Simulation summary

We ran ωB97M(2)//PBE0-D3(BJ) on the gas-phase reaction NbF4 → NbF3 + F (remark: not checked against measurements; a ground state's spin is unsure) and found that its bond dissociation enthalpy at 298 K is 552.4 kJ/mol.

We ran HSE06 hybrid DFT on the gold interstitial (Au_{i}) in cubic diamond (carbon) (remark: a lower state may be missing; not converged with the cell's size; a charge may not be stable; the guest may have taken a host atom's site; this method missed its lab check on levels) and found that its photoluminescence linewidth at room temperature for recombination of a valence-band hole with the defect in charge state 0 is 0.78 eV.

We ran r2SCAN meta-GGA on Cl solute at the Σ9(221)[1-10] STGB in fcc Rh (1 solute atom per 0.87 nm²) (remark: only its sign was checked against measurements; the host has moments that may be an artifact) and found that its change in Griffith work of interfacial separation per solute atom (Rice-Wang, negative if embrittling), solute kept at the site where cleavage finds it is -2.97 eV and its ΔW_sep (solute at its as-cleaved surface site) is -0.55 J m-2.

We ran r²SCAN+rVV10 on the reaction O-H* + ZnCl2 → O-ZnCl* + HCl (first ligand exchange) on hydroxylated β-Ga2O3(010), with 5.8 terminal OH and 5.8 bridging OH per nm² (1.37 nm² cell) and found that its length of the newly formed Zn-O bond in the product is 1.91 Å.

When Ge substituting for Au at the unstable stacking fault for 1/6[11-2] slip on (111) in gold [Fm-3m] is calculated with RPBE on r²SCAN geometries (remark: not checked against measurements), the ΔE_seg (site adjacent to the fault plane, nearest position, negative = segregation favored) is -0.039 eV.

We ran PBE0-D3(BJ) on gaseous [Y(iBu)3]2 and found that its permanent dipole moment is 0.41 D, its orbital energy of the HOMO is -5.60 eV, its computed H-L gap is 5.22 eV, its zero-point vibrational correction is 1883.2 kJ/mol, its S°_298 is 983 J/(mol K) and its calculated harmonic wavenumber of the strongest IR absorption band is 2674 cm-1.

We ran RPBE on substitutional Ir on the Si sublattice paired with a single Si vacancy in iridium monosilicide [Pnma] (remark: the same calculation in r2SCAN missed its lab check on diffusion in compounds; the perfect crystal would probably distort at 0 K; the crystal distorts easily, so it may depend on the cell) and found that its migration barrier along b is 0.73 eV.

When a regular Hf-O bond near the interface of HfO2/nitrided SiO2 on Si(001) (1.1 Å into the amorphous SiO2 from interface 2, the first interface of SiO2 with HfO2, total charge 0, reaction: Hf-O + H2O → Hf-OH + H-O) is calculated with r2SCAN meta-GGA (remark: one path at one site in one model; the end is hardly a minimum; no saddle lies above both ends; only H's modes are counted, with one too many at the saddle; not checked against measurements), the forward-barrier shift from zero-point motion with hydrogen is 0.001 eV, the ΔE_ZPE‡ (forward, D) is 0.000 eV, the ZPE correction to the reverse activation energy (H) is 0.008 eV, the change in reverse barrier height due to zero-point energy, D case is 0.006 eV, the zero-point energy correction to the reaction energy, with hydrogen is -0.008 eV and the reaction ZPE change, products minus reactants, with D is -0.005 eV.